AsH₃O₃ (R3, rhombohedral) | r2SCAN+rVV10 | magnitude of the lattice energy: 135.1 kJ mol⁻¹